First-principles data

The etch step (*O)3Si(OH) + HF(g) + H2O(g) → (*O)2SiF(OH) + *OH + H2O(g) (HF breaking the Si-O back bond, with H2O as the proton's relay) on SiO2 (amorphous, free surface OH: 1.4 nm⁻²) (at the Si that starts bonded to O at 1.62, O at 1.63, O at 1.65 and O at 1.66 Å, whose 1.66 Å bond breaks, 1.45 nm² cell) was studied in RPBE//r2SCAN+rVV10 (remark: not checked against measurements; a lower adsorbed state, with the proton already passed, may exist; one patch of a glass that a learned potential made; one site of one small amorphous model; the surface is metastable, as it has a lower form), where its pre-reaction coadsorption energy of the two molecules (negative values indicate binding) equals -0.51 eV.

Within HSE06-D3(BJ)//r2SCAN+rVV10 with a CCSD(T) cluster correction, the etch step (*Si)GeHF2 + HF(g) + H2O(g) → *SiH + GeHF3(g) + H2O(g) (HF breaking the last Ge-Si back bond, with H2O as the proton's relay) on Si(111), with one H on each top Si atom (1.15 nm² cell) (remark: not checked against measurements) is found to have a pre-reaction coadsorption energy of the two molecules (negative values indicate binding) of -0.74 eV, an E_rxn (non-interacting products minus non-interacting reactants) of -0.06 eV, a ΔE_rxn from isolated reactants to adsorbed products (before desorption) of -0.41 eV and a total desorption energy of the two gaseous products of 0.35 eV.

The etch step (*N)2(*NH)Si(OH) + HF(g) + HF(g) → (*N)2SiF(OH)···*NH2 + HF(g) (HF adding across the Si-N back bond (to *NH), with a second HF as the proton's relay) on OH/NH-terminated β-Si3N4(0001) (6.0 OH/nm², 6.0 NH/nm²) (1.50 nm² cell) was studied in HSE06-D3(BJ)//r2SCAN+rVV10 with a ωB97M-V cluster correction (remark: not checked against measurements; the surface is metastable, as it has a lower form), where its pre-reaction coadsorption energy of the two molecules (negative values indicate binding) equals -1.08 eV, its E_rxn (non-interacting products minus non-interacting reactants) equals 0.46 eV, its ΔE_rxn from isolated reactants to adsorbed products (before desorption) equals -0.12 eV and its desorption energy of the gas-phase product equals 0.58 eV.

Within ωB97M-V//r2SCAN+rVV10 with a CCSD(T) cluster correction, the etch step (*Ge)2(*SiH)GeH + HF(g) + H2O(g) → (*Ge)2(*SiH)GeF + H2(g) + H2O(g) (HF replacing H, with H2O as the proton's relay) on Si0.5Ge0.5(100)-2×1 capped with one H per dimer atom (1.22 nm² cell) (remark: not checked against measurements; one random arrangement of the alloy) is found to have a ΔEco-ads of the two molecules prior to reaction (negative means binding) of -0.67 eV, an energy of the separated products relative to the separated reactants of -0.21 eV, an energy of reaction from the isolated reactants to the adsorbed products, without desorption of -0.73 eV and a total desorption energy of both gaseous products of 0.52 eV.